With HSE06 on r²SCAN+rVV10 geometries, we obtain for antipolar orthorhombic (Pbca) Hf0.75Zr0.25O2 doped with 6.25 cat.% Ca, charge-compensated by oxygen vacancies on 3.12% of the O sites (fully relaxed, single Hf23Zr7Ca2O62 SQS) (remark: not checked against measurements) a highest occupied state relative to that of the ferroelectric Pca2_1 phase (anion alignment) of -0.12 eV and an E_CBM − E_CBM(polar Pca21 phase), aligned at the anions of 0.17 eV.

With HSE06 on r²SCAN+rVV10 geometries, we obtain for (Al, H)-codoped Hf0.5Zr0.5O2 in the antipolar Pbca structure (3.12% cation and 1.56% anion substitution, respectively) (fully relaxed, single Zr16Hf15AlO63H SQS) (remark: not checked against measurements) a highest occupied state relative to that of the ferroelectric Pca2_1 phase (anion alignment) of -0.07 eV and an E_CBM − E_CBM(polar Pca21 phase), aligned at the anions of -0.20 eV.

With HSE06 on r²SCAN+rVV10 geometries, we obtain for HfO2 + 6.25 at.% Mg + 12.5 at.% Ta (cation basis), orthorhombic Pbca, antipolar (fully relaxed, single Hf26Ta4Mg2O64 SQS) (remark: not checked against measurements) a highest occupied state relative to that of the ferroelectric Pca2_1 phase (anion alignment) of 0.11 eV and an E_CBM − E_CBM(polar Pca21 phase), aligned at the anions of -0.16 eV.

Calculations on HfO2 + 3.12 at.% Sc + 3.12 at.% V (cation basis), orthorhombic Pbca, antipolar (fully relaxed, single Hf30ScVO64 SQS) with HSE06 on r²SCAN+rVV10 geometries (remark: not checked against measurements) yield a highest occupied state relative to that of the ferroelectric Pca2_1 phase (anion alignment) of -0.16 eV and an E_CBM − E_CBM(polar Pca21 phase), aligned at the anions of -0.10 eV.

With HSE06 on r²SCAN+rVV10 geometries, we obtain for Ba+W co-substituted ZrO2 with the tetragonal P42/nmc structure (cation-site fractions: 6.25% Ba, 6.25% W) (fully relaxed, single Zr28Ba2W2O64 SQS) (remark: not checked against measurements; the tetragonal cell is distorted, and is tetragonal only on average) a highest occupied state relative to that of the ferroelectric Pca2_1 phase (anion alignment) of -0.09 eV and an E_CBM − E_CBM(polar Pca21 phase), aligned at the anions of 0.23 eV.

Calculations on antipolar orthorhombic (Pbca) HfO2 with S on 6.25% of the anion sites (σ = 0, Hf32O60S4 supercell) with HSE06 on r²SCAN+rVV10 geometries (remark: not checked against measurements) yield a highest occupied state relative to that of the ferroelectric Pca2_1 phase (anion alignment) of -0.22 eV and an E_CBM − E_CBM(polar Pca21 phase), aligned at the anions of -0.24 eV.

Calculations on tetragonal (P42/nmc) HfO2 with N on 1.56% of the anion sites and H on 1.56% of the anion sites (stress-free, Hf32O62NH cell) with HSE06 on r²SCAN+rVV10 geometries (remark: not checked against measurements) yield a highest occupied state relative to that of the ferroelectric Pca2_1 phase (anion alignment) of 0.09 eV and an E_CBM − E_CBM(polar Pca21 phase), aligned at the anions of 0.14 eV.

Calculations on lanthanum-doped monoclinic HfO2, S.G. P21/c, 6.25% cation-site doping, O-site vacancies 1.56% compensating and 1.56% uncompensated (fully relaxed, single Hf30La2O62 SQS) with HSE06 on r²SCAN+rVV10 geometries (remark: not checked against measurements) yield a highest occupied state relative to that of the ferroelectric Pca2_1 phase (anion alignment) of 0.07 eV and an E_CBM − E_CBM(polar Pca21 phase), aligned at the anions of 0.15 eV.

With HSE06 on r²SCAN+rVV10 geometries, we obtain for non-polar orthorhombic (Pbcn) Hf0.75Zr0.25O2 with Ge on 6.25% of the cation sites (stress-free, one quasi-random Hf23Zr7Ge2O64 cell) (remark: not checked against measurements) a highest occupied state relative to that of the ferroelectric Pca2_1 phase (anion alignment) of -0.34 eV and an E_CBM − E_CBM(polar Pca21 phase), aligned at the anions of -0.07 eV.

With HSE06 on r²SCAN+rVV10 geometries, we obtain for the tetragonal polymorph of Hf0.75Zr0.25O2 (P42/nmc) with silicon replacing 6.25% of the host cations (fully relaxed, single Hf23Zr7Si2O64 SQS) (remark: not checked against measurements; the tetragonal cell is distorted, and is tetragonal only on average) a highest occupied state relative to that of the ferroelectric Pca2_1 phase (anion alignment) of -0.07 eV and an E_CBM − E_CBM(polar Pca21 phase), aligned at the anions of 0.04 eV.

With HSE06 on r²SCAN+rVV10 geometries, we obtain for antipolar orthorhombic (Pbca) Hf0.5Zr0.5O2 doped with 6.25 cat.% Ho, charge-compensated by oxygen vacancies on 1.56% of the O sites (fully relaxed, single Hf15Zr15Ho2O63 SQS) (remark: not checked against measurements; 4f levels left out) a highest occupied state relative to that of the ferroelectric Pca2_1 phase (anion alignment) of -0.09 eV and an E_CBM − E_CBM(polar Pca21 phase), aligned at the anions of 0.04 eV.

With HSE06 on r²SCAN+rVV10 geometries, we obtain for Ba+Ta co-substituted ZrO2 with the tetragonal P42/nmc structure (cation-site fractions: 3.12% Ba, 6.25% Ta) (fully relaxed, single Zr29Ta2BaO64 SQS) (remark: not checked against measurements) a highest occupied state relative to that of the ferroelectric Pca2_1 phase (anion alignment) of -0.21 eV and an E_CBM − E_CBM(polar Pca21 phase), aligned at the anions of 0.14 eV.